La<sub>3</sub>SnO<sub>2</sub> (lanthanum tin oxide) in Fmmm | GGA-PBEsol | theoretical band gap: 0.0 eV
BaLaZn<sub>2</sub>Si<sub>2</sub> (barium lanthanum zinc silicide) in P-3m1, +2% (0001) biaxial strain, out-of-plane dimension fixed | LDA | theoretical band gap: 0.0 eV
intermetallic TiCr<sub>5</sub> in C2/m | HSE | theoretical band gap: 0.0 eV
Hf<sub>2</sub>ZrTiS<sub>4</sub>Se<sub>4</sub> in P1 | SCAN+rVV10 | theoretical band gap: 0.5 eV
TaNb<sub>2</sub>Te<sub>6</sub>H<sub>3</sub> in Cm | r2SCAN+D3(BJ) | theoretical band gap: 1.3 eV
W<sub>3</sub>VCN in Imm2, ε<sub>biax</sub> = +3% in the (010) plane | GGA-PBEsol | theoretical band gap: 0.0 eV
intermetallic HfScZn<sub>2</sub> in Fm-3m | HSE | theoretical band gap: 0.0 eV
Ba<sub>2</sub>SeH<sub>2</sub> in P-3m1 | HSE | theoretical band gap: 2.9 eV